First-principles data

MACE-MPA-0 (machine-learned potential) predicts that Ni2Co21B6 (Fm-3m) has a wavenumber of the lowest-lying optical phonon at the Brillouin zone centre (negative if imaginary) of 87.31 cm^-1.
PBE+D3 predicts that cubic perovskite KMgH3 has a wavenumber of the lowest-lying optical phonon at the Brillouin zone centre (negative if imaginary) of 174.9 cm^-1.